Simulation summary

At the SOGGA11 level, K2TeBr4I2 (I4/m) shows a bulk modulus K of 8 GPa. At the WC level, Sc4NSe3 (Cmmm) shows a ΔE_f of -1.8 eV/atom.